DFT results

Cd₂SrI₆ (P3̄1m, #162) / r2SCAN+rVV10 / magnetization M: 0.0 Bohr magnetons per atom
MgCuZn (Imma) / DFT (r2SCAN) / magnetization M: 0.0 Bohr magnetons per atom
SrAs₄ (P4₁2₁2, #92) / DFT (r2SCAN) / magnetization M: 0.0 Bohr magnetons per atom
CuZnAs (F-43m) / DFT (PBE) / magnetization M: 0.0 Bohr magnetons per atom
MgSnI4 (P2/c) / r2SCAN+rVV10 / magnetization M: 0.0 Bohr magnetons per atom
MoN₂ (molybdenum dinitride) (P6₃/mmc, #194) / DFT (r2SCAN) / magnetization M: 0.0 Bohr magnetons per atom
Al₂Ir₅Zr (P4/mmm, #123) / DFT (r2SCAN) / magnetization M: 0.0 Bohr magnetons per atom
NaBaBO3 (C2/m) / DFT (PBE) / magnetization M: 0.0 Bohr magnetons per atom